Simulation summary

carbon solute at the Σ11[1-10](113) symmetrical tilt grain boundary in face-centered cubic silver, 1 solute atom per 0.70 nm²
functional: r²SCAN
remark: not checked against measurements
surface segregation energy from an interstitial site in bulk Ag, solute at its most stable site on either fracture surface (negative if bound): -0.31 eV